Simulation summary

formula & method & remark & result \\
\hline
Pt(111) on NaTaO3(001) (orthorhombic perovskite structure) & r2SCAN+rVV10 & this method failed a lab check: a work of adhesion's change between two substrates & work of separation 0.930 J/m²; work of adhesion (at most twice the metal's surface energy) 0.931 J/m²; contact angle 124 degrees \\
Ca₃SnO(110) covered by FeCo(110) & r2SCAN+rVV10 & this method failed a lab check: work of separation & work of separation 1.51 J/m² \\
TiC(100) covered by Ni₂Si(001) & r2SCAN+rVV10 & - & work of separation 3.07 J/m²; shortest distance across 1.85 Å; contact potential 0.0345 eV \\
I41/amd Sn(110) on I4/m Nb5Te4(100), fit 3 & r2SCAN+rVV10 & - & work of separation 0.789 J/m²; shortest distance across 2.90 Å; contact potential 0.502 eV \\
Rh(111) covered by Nb₂AlC(0001) & r2SCAN+rVV10 & - & work of separation 6.11 J/m²; shortest distance across 2.45 Å; contact potential -0.395 eV \\
La₄O₄Se₃(100) covered by MgO(100) & r2SCAN+rVV10 & - & work of separation 0.413 J/m²; shortest distance across 2.38 Å; interface dipole -0.215 eV \\
Ho₂O₂Se(0001) covered by Re(0001) & r2SCAN+rVV10 & this method failed a lab check: work of separation & work of separation 1.59 J/m² \\
TiSi₂(111) (Fddd) covered by W₅Si₃(100) & r2SCAN+rVV10 & - & work of separation 3.00 J/m²; shortest distance across 2.36 Å; contact potential -0.0882 eV \\